Computed values

Within r2SCAN+rVV10, a C atom (bonded to O and Mo; one of 4 alike) of intact adsorbed Mo(CO)6 on clean, distorted cubic TaN(100) surface (θ = 0.65 nm⁻²) (remark: the thin slab distorts; the surface is metastable, as it has a lower form) is found to have a length of the C–O bond of 1.14 Å, a length of the C–Mo bond of 2.03 Å and a z coordinate relative to the highest non-hydrogen atom of the slab without adsorbate of 3.8 Å.
An O atom (bonded to 2 In and 1 Zn; to 2 In, 1 Ga and 1 Zn without the defect; 3.37 Å from the defect) at an O vacancy holding one H (charge +1; as H on metal; the missing O was bonded to 2 Ga and 1 Zn; nearest metals Ga at 1.8 Å, Ga at 2.1 Å, Zn at 2.7 Å, In at 3.6 Å and In at 3.9 Å) in reduced-density amorphous InGaZnO4 (ρ = 5.24 g cm⁻³) was studied in DFT (r2SCAN) (remark: not checked against measurements; a learned potential made the glass; without the cell's charged background, about 0.2 eV higher per unit of positive charge; with the core hole its sign may differ), where its initial-state ΔBE(O 1s) vs. the O mean in the defect-free film equals -0.51 eV and its initial-state O 1s core-level binding energy shift relative to the same atom in the defect-free structure equals -0.52 eV.
Within ωB97M-V//ωB97X-D3(BJ), the gas-phase dissociation CF3CHFCHF2⁻ (much stretched) → CHF2CHCF3⁻ + F (parent molecule: 1,1,1,2,3,3-hexafluoropropane) (remark: not checked against measurements) is found to have an E_diss at 0 K of 2.32 eV.
the rutile polymorph of TiO2 ((101) layer biaxially strained by -2%, P21/c space group) was studied in r2SCAN+rVV10 (remark: not checked against measurements), where its calculated E_g equals 2.23 eV.
One Ne atom in amorphous Si4O5N2 (at one cell's lowest site, centred 2.91 Å from the nearest atom of the undisturbed glass, closest contact Ne to O 2.93 Å, at rest) was studied in r2SCAN+rVV10 (remark: a learned potential made the glass), where its guest harm. vib. freq. (highest, glass fixed) equals 90 cm⁻¹, its 2nd highest harmonic frequency from the guest-only partial Hessian equals 50 cm⁻¹ and its 3rd highest harmonic vibrational wavenumber of the guest in the rigid glass equals 30 cm⁻¹.
Within ωB97M-V//ωB97X-D3(BJ), the gas-phase dissociative ionization e⁻ + Ir(acac)(CO)2 → Ir(acac)(CO)⁺ + CO + 2 e⁻ (acac: acetylacetonato) (remark: not checked against measurements; far from the other functionals) is found to have an E_th (thermochemical, 0 K) of 10.15 eV.
Within r2SCAN+rVV10, Cr(CO)6 adsorption on OH- and H-covered Si(100)-2×1, one OH and one H per dimer, all OH on the same side of the row (undissociated, 0.85 molecules/nm²) (remark: the clean slab may have lower forms) is found to have an E_def,surf of 0.02 eV, a ΔE_def of the adsorbate of 0.01 eV, an adsorbate-surface interaction energy relative to the deformed fragments of -0.53 eV and a non-local dispersion part of the adsorption energy of -0.36 eV.
Within ωB97M-V//ωB97X-D3(BJ), H atom loss from gaseous BHBr to form BBr (remark: not checked against measurements) is found to have a 0 K bond dissociation energy of 2.68 eV.
Within r2SCAN + defect scattering theory, a B substitutional on Si in orthorhombic dinickel silicide (Ni2Si) (Pnma, no. 62) (remark: not checked against measurements) is found to have an average residual resistivity per at.% over crystal directions, dilute limit of 5.57 μΩ cm per at.%, a residual resistivity increase per at.% of defects along [100], dilute limit of 5.04 μΩ cm per at.%, a specific residual resistivity along the b axis (dilute limit) of 5.95 μΩ cm per at.% and a Δρ_0,c per at.% in the dilute limit of 5.71 μΩ cm per at.%.
lutetium-doped tetragonal Hf0.5Zr0.5O2 (space group P42/nmc) with Lu on 6.25% of its cation sites and compensating vacancies on 1.56% of its O sites (ε_xx = ε_yy = +2% referred to the polar phase's (111) plane, this phase's own lowest-energy orientation, one SQS realization, Hf15Zr15Lu2O63) was studied in DFT (r2SCAN) (remark: the same calculation in r2SCAN+rVV10 missed its lab check; the tetragonal cell is distorted, and is tetragonal only on average), where its mean static dielectric constant at fixed strain equals 42.3, its strain-clamped static relative permittivity normal to the film, c axis at about 55° to the normal equals 26.3, its smallest principal static relative permittivity, strain-clamped equals 20.7, its intermediate principal component of the static permittivity tensor (clamped) equals 31.9 and its greatest principal value of the static relative permittivity tensor at zero strain change equals 74.1.
one Ti atom on free-standing pristine monolayer 1H-WSe2, at 6% biaxial tension was studied in rev-vdW-DF2 on r2SCAN+rVV10 geometries (remark: not checked against measurements; may not be converged; a trap on the path costs more to leave; the highest hop lies on one face, not in the crossing; assumes that the spin changes freely), where its permeation barrier across the sheet, referenced to the landing site equals 0.48 eV.
the gas-phase reaction AlH2(MeCp) → AlH + MeCpH (MeCpH: 1-methylcyclopentadiene) was studied in ωB97M(2)//PBE0-D3(BJ) (remark: not checked against measurements), where its reaction enthalpy at 298 K equals 200.5 kJ/mol.
Within DFT (r2SCAN), oxygen vacancy with incorporated hydrogen near the interface between amorphous Al2O3 and the amorphous InGaZnO4 beneath it (within non-crystalline InGaZnO4, 0.2 Å from interface no. 1) (remark: one site in one model; the passivant doesn't stay bonded at the defect; its depth differs with its charge; this method missed its lab check) is found to have an O-H bond distance, charge state +3 of 0.969 Å, a harmonic O–H stretching wavenumber in charge state +3 of 3671 cm⁻¹, an anharmonic O-H stretch wavenumber, charge state +3 of 3472 cm⁻¹, a harmonic ω(O-D) at charge state +3 of 2673 cm⁻¹ and an anharmonic O-deuterium stretching vibrational frequency in the +3 charge state of 2567 cm⁻¹.
aqueous-phase HF attack cleaving the B–O linkage of a B(OH)F-OSi(OH)3 cluster representing borosilicate glass (3 additional explicit water molecules, 1 M etchant, associative mechanism) was studied in PBE0-D3(BJ)/SMD//B3LYP-D4 (remark: this method missed its lab check; the change with temperature is unreliable), where its log10(k_Eyring/s⁻¹) per bond at 80 °C with 1 mol/L etchant equals 5.3.
An O atom (neighbours Ga at 1.89 Å (which has 4 O), Zn at 1.97 Å (3 O), Zn at 2.09 Å (5 O), In at 2.16 Å (5 O); 2.58 Å from the defect) at an O vacancy (charge +2; the missing O was bonded to 2 In and 2 Zn; nearest metals In at 2.2 Å, In at 2.3 Å, Zn at 2.4 Å, Zn at 2.8 Å and Zn at 3.0 Å) in a-In–Ga–Zn–O with cation ratio In:Ga:Zn = 3:1:1 was studied in DFT (r2SCAN) (remark: such values missed their lab check; a learned potential made the glass), where its NQCC C_Q for ¹⁷O equals 2.54 MHz and its electric-field-gradient (EFG) asymmetry η equals 0.22.
*SiH3CH3 → *CH3 + *SiH3 on the Si-terminated (110) facet of Mo3Si was studied in harmonic transition-state theory on rev-vdW-DF2 (remark: this method missed its lab check on barriers), where its log10 of the forward rate constant in s⁻¹ at 200 °C equals 3.2, its log10 of the forward rate constant in s⁻¹ at 300 °C equals 4.8, its log10 of the forward rate constant in s⁻¹ at 400 °C equals 5.9, its 300 °C reverse rate constant per site at unit coverages, log10(k/s⁻¹) equals 5.3 and its log10 of the reaction probability per incident gas molecule at 300 °C equals -0.2.
Within rev-vdW-DF2//r2SCAN+rVV10, the reaction N-H* + MoF6 → N-MoF5* + HF on amorphous Si3N4 surface with 4.3 F atoms and 4.3 NH groups per nm² (1.16 nm² surface unit cell) (remark: r2SCAN+rVV10 missed its lab check on barriers; its edge-sharing tetrahedra may be unusually reactive; one patch of a glass that a learned potential made; the slab has a lower form) is found to have a transition-state energy relative to the adsorbed state of 0.92 eV and an apparent activation energy relative to the separated reactants of 0.61 eV.
Within transition-state theory on optB88-vdW//r2SCAN+rVV10 (no better than guessing on published processes), the initial uptake of HfI4 after the inhibitor trimethoxy(propyl)silane (100 Pa; a full layer wherever it stays) on clean copper (111) versus OH-terminated amorphous HfO2 (6.7 OH/nm²) (partial pressure of the precursor: 10 Pa) (remark: r2SCAN+rVV10 missed its lab check on sticking probabilities; first steps on ideal surfaces, not a film's selectivity; one patch of a glass that a learned potential made; this approach missed its lab check on selectivity) is found to have a decadic logarithm of the uptake rate ratio r(Cu(111))/r(HfO2) at 150 °C of 10.8.
Within PBEsol on r2SCAN+rVV10 geometries, an isolated slab with 8 metal-atom layers built from bulk P21/c HfO2 in the (110) orientation (surface loading of 4 H2O for every 38 Å² of each face) (remark: not checked against measurements) is found to have a total energy referenced to the bulk monoclinic (P21/c) crystal and isolated H2O molecules at T = 0 K of -212.4 meV per cation.
Within PBE0-D3(BJ)//ωB97X-D3(BJ), the gas-phase dissociative ionization e⁻ + AlCl3(NMe3) → AlCl3 + NMe3⁺ + 2 e⁻ (remark: not checked against measurements) is found to have an E_th (thermochemical, 0 K) of 9.43 eV.
Within PBE0-D3(BJ)//ωB97X-D3(BJ), the product complex of the gas-phase abstraction Ru(dmpd)2 + OH → Ru(CH3C(CH2)CHC(CH2)CH2)(dmpd) + H2O (doublet; dmpd: 2,4-dimethylpentadienyl) (remark: not checked against measurements) is found to have an enthalpy at 298 K with respect to the infinitely separated reactants of -117.9 kJ/mol.
Within RPBE on rescaled rev-vdW-DF2 geometries, Ge substituting for one Ru atom at a depth of 0.7 Å in Ru(10-10) (Ge moves off-site on relaxation) (remark: the same calculation in rev-vdW-DF2 missed its lab check on pure metals) is found to have a reaction energy ΔE for host + Ge(s) → Ge-substituted host + Ru(s) of -1.19 eV and an energy change on moving the impurity to this site from an equivalent site 4.6 Å below the surface of -1.49 eV.
The reaction O-H* + MoCp2H2 → O-MoH2(C5H5)* + CpH (MoCp2H2 = bis(cyclopentadienyl)dihydridomolybdenum) at a full inhibitor layer of acetic acid (bound by AcOH + OH* → C2H3O2* + H2O; 5.4 per nm²), less one molecule per cell, on amorphous Al2O3 with 7.2 OH per nm² (1.11 nm² cell) was studied in r2SCAN+rVV10 (remark: not checked against measurements; a higher saddle may lie on the way; an unconfirmed saddle; one patch of a glass that a learned potential made; the reference layer relaxed to a lower form; the slab has a lower form), where its apparent activation energy relative to the separated reactants equals 3.17 eV, its transition-state energy relative to the adsorbed state equals 3.96 eV and its shift of the transition-state energy by the inhibitor, inhibited less uninhibited surface, each at its best site equals 2.56 eV.
A Zn atom (bonded to 5 O; 3.91 Å from the defect) at an O vacancy holding one H (charge +1; as H on metal; the missing O was bonded to 2 In and 2 Zn; nearest metals Zn at 1.7 Å, In at 2.5 Å, In at 2.7 Å, Zn at 2.8 Å and Ga at 3.1 Å) in a-In–Ga–Zn–O with cation ratio In:Ga:Zn = 5:1:3 was studied in HSE06 on r2SCAN geometries (remark: such values missed their lab check; a learned potential made the glass; includes a lasting rearrangement of the glass), where its QCC C_Q for Zn-67 equals -17.1 MHz.
Within hybrid DFT (HSE06), the As interstitial in cubic cadmium sulphide (F-43m, no. 216) (remark: a lower state may be missing; the guest may have taken a host atom's site; a further charge may be stable; this method missed its lab check) is found to have a most positive stable charge state of 3 e and a lowest stable charge state of -1 e.
An In atom (neighbours O at 2.13, 2.22, 2.30, 2.36, 2.36 and 2.54 Å; H at 1.95 Å; nearest metal Ga at 3.19 Å; 1.95 Å from the defect) at an O vacancy holding two H (charge 0; as two H on metals; the missing O was bonded to 1 In and 2 Ga; nearest metals Ga at 1.9 Å, Ga at 2.0 Å, In at 2.2 Å, In at 3.2 Å and Ga at 3.2 Å) in indium gallium oxide (amorphous, 1 In per 1 Ga) was studied in LAK ΔSCF on r2SCAN geometries (remark: not checked against measurements; a learned potential made the glass), where its In 3d chemical shift in binding energy, referenced to the average of all In sites in the defect-free film equals 0.30 eV.
the gas-phase reaction SiH3(OSiH3) → SiH3 + OSiH3 was studied in a collision-limit estimate on r2SCAN-D4//PBE0-D3(BJ) (remark: not checked against measurements), where its log10 of an upper bound on the high-pressure rate constant in s⁻¹ at 200 °C equals -36.9, its log10 of an upper bound on the high-pressure rate constant in s⁻¹ at 300 °C equals -27.2 and its log10 of an upper bound on the high-pressure rate constant in s⁻¹ at 400 °C equals -20.4.
the reaction CHNH* → CH* + NH* on Ni/Si-terminated NiSi(010) (axes b < a < c) was studied in r2SCAN+rVV10//rev-vdW-DF2 (remark: not checked against measurements), where its surface reaction energy ΔE, each adsorbate in its own cell equals -0.77 eV.
Within ωB97X-D3(BJ), the gas-phase abstraction Ni(acac)2 + CH3 → Ni(CH3C(O)CHC(CH2)O)(acac) + CH4 (acac: acetylacetonate) (remark: a ground state's spin is unsure) is found to have a partial atomic charge (Hirshfeld) on Ni in product 1 of 0.42 e.
Within rev-vdW-DF2, CF3C(O)CC(CF3)O adsorbed on the Al-terminated θ-CuAl2(001) surface is found to have a net charge of the adsorbed species by Bader analysis of -3.27 e, a ΔΦ (after minus before adsorption) at one adsorbate per 1.83 nm² of 0.74 eV and a maximum harmonic vibrational wavenumber of the adsorbate of 1550 cm⁻¹.
the aqueous reaction Si(NH2)3(NHSi(OH)3) + H2O → Si(OH)(NH2)3 + Si(OH)3(NH2) (undissociated molecules at 1 mol/L in pure water, no explicit solvent) was studied in PBE0-D3(BJ)/SMD//B3LYP-D4 (remark: checked against only a few measurements), where its ΔG of reaction (25 °C) equals -31.8 kJ/mol.
An O atom (bonded to 3 In; 3.94 Å from the defect) at an O vacancy holding one H (charge -1; as H on metal; the missing O was bonded to 1 In, 1 Ga and 1 Zn; nearest metals In at 2.2 Å, In at 2.6 Å, Ga at 3.3 Å, Zn at 3.6 Å and Ga at 3.8 Å) in a-In–Ga–Zn–O with cation ratio In:Ga:Zn = 2:1:1 was studied in DFT (r2SCAN) (remark: not checked against measurements; a learned potential made the glass; it may ionize in a larger cell; metals trap two of the electrons, and in HSE06 such forms are almost never as stable as charge +1; includes a lasting rearrangement of the glass; without the cell's charged background, about 0.2 eV higher per unit of positive charge; with the core hole its sign may differ), where its initial-state ΔBE(O 1s) vs. the O mean in the defect-free film equals -0.32 eV and its initial-state O 1s core-level binding energy shift relative to the same atom in the defect-free structure equals -0.12 eV.